Calculated properties

Task: estimate the rigid-ion Morse (force field) result for MgO6Zn5(10-10) (P31m) (14.6 Å slab).
Answer: surface energy per unit area 1.28 J m-2

Q: What does DFT-PBE give for AsGaInSb(11-20) (R3m) (6.5 Å slab) (remark: doubtful: it includes the strain energy of another functional's geometry)?
A: The surface energy per unit area is 0.49 J m-2.

Q: What does DFT-PBE give for CaHfIrZn(110) (F-43m) (9.4 Å slab) (remark: doubtful: it includes the strain energy of another functional's geometry)?
A: The surface energy per unit area is 1.01 J m-2.

Q: What does DFT-PBE give for Al6Co(001) (C2/m) (19.0 Å slab)?
A: The surface energy per unit area is 0.95 J m-2.

Q: What does PET-MAD-S 1.6+D3(BJ) (machine-learned potential) give for AlInN2(110) (I-42d) (6.6 Å slab)?
A: The surface energy per unit area is 2.15 J m-2.

Task: estimate the DFT-PBE result for BaSi(001) (Cmcm) (4.1 Å slab) (remark: doubtful: it includes the strain energy of another functional's geometry).
Answer: surface energy per unit area 0.50 J m-2

Task: estimate the DFT-PBEsol result for GeRu(110) (Pm-3m) (4.3 Å slab) (remark: doubtful: it includes the strain energy of another functional's geometry).
Answer: surface energy per unit area 1.75 J m-2

Task: estimate the DFT-PBEsol result for TiW6(110) (C2/m) (4.3 Å slab).
Answer: surface energy per unit area 3.65 J m-2

Task: estimate the DFT-PBE result for CNNbZr(110) (P4/mmm) (4.5 Å slab) (remark: doubtful: it includes the strain energy of another functional's geometry).
Answer: surface energy per unit area 1.40 J m-2

Q: What does DFT-PBEsol give for the (11-20) surface of wurtzite MgO (P63mc) (9.9 Å film)?
A: The surface energy per unit area is 1.47 J m-2.
Experiment gives MgO (Fm-3m) a mean surface energy of 1 J/m² (298 K, in vacuum).

Q: What does SevenNet-0 (machine-learned potential) give for the (11-20) surface of wurtzite CdO (P63mc) (7.3 Å film)?
A: The surface energy per unit area is 0.64 J m-2.
Experimentally, CdO (Fm-3m) has a mean surface energy of 0.5 J/m² (rough surface enthalpy from heat of dissolution of powder, heat of solution calorimetry).

Task: estimate the DFT-PBEsol result for Mo(111) (Im-3m) (4.5 Å slab).
Answer: surface energy per unit area 3.31 J m-2
In the lab, Mo (Im-3m) shows a mean surface energy of 1.96 J/m² (solid-vapor, at the melting point).

Q: What does EAM (force field) give for the (010) surface of TiMoCo (Ima2) (8.8 Å film)?
A: The surface energy per unit area is 2.07 J m-2.

Task: estimate the PBEsol+D3 result for the (11-20) surface of In2BAs3 (P3m1) (4.0 Å film) (remark: doubtful: it includes the strain energy of another functional's geometry).
Answer: surface energy per unit area 0.43 J m-2

Task: estimate the PET-MAD-S 1.6 (machine-learned potential) result for the (11-20) surface of Al4P3As (R3m) (9.8 Å film).
Answer: surface energy per unit area 0.95 J m-2

Task: estimate the DFT-PBEsol result for Cd2HgSeTe2(11-20) (P3m1) (4.5 Å slab).
Answer: surface energy per unit area 0.19 J m-2

Q: What does DFT-r2SCAN give for α-Ti(0001) (P6_3/mmc) (6.9 Å slab)?
A: The surface energy per unit area is 2.26 J m-2.
Experiment gives Ti (P63/mmc) a mean surface energy of 1.7 J/m².

Task: estimate the DFT-PBE result for Pb3SSe2(001) (Immm) (19.6 Å slab).
Answer: surface energy per unit area 0.35 J m-2

Q: What does DFT-PBE give for the (11-20) surface of CoAg (P-6m2) (5.4 Å film)?
A: The surface energy per unit area is 1.03 J m-2.

Q: What does DFT-PBE give for CrN3Sr3(0001) (P6_3/m) (5.2 Å slab) (remark: doubtful)?
A: The surface energy per unit area is 0.58 J m-2.

Q: What does DFT (LDA) give for the (100) surface of TiCoNiSi6 (I4mm) (7.2 Å film)?
A: The surface energy per unit area is 1.75 J m-2.

Task: estimate the revPBE result for PdPtSi2(100) (Pmn2_1) (7.1 Å slab) (remark: doubtful: it includes the strain energy of another functional's geometry).
Answer: surface energy per unit area 1.30 J m-2

Task: estimate the DFT-PBEsol result for HgS2Zn(11-20) (R3m) (7.9 Å slab).
Answer: surface energy per unit area 0.30 J m-2

Q: What does DFT-PBEsol give for B2 FeRh(110) (Pm-3m) (6.3 Å slab)?
A: The surface energy per unit area is 2.27 J m-2.